First-principles data

crystal, symmetry, system, theory, remark, result
Ba3Mg4La, P4/mmm, "(110) facet, 14.6 Å thick layer", PBEsol, -, E_surf 0.6 J/m2
ZrS2I2, C2/m, "neutral Zr-on-S antisite (site 1 of 2), 30-atom cell, from the pure elements", HSE06+D3(BJ), doubtful: it includes the strain energy of another functional's geometry, defect formation energy 1.4 eV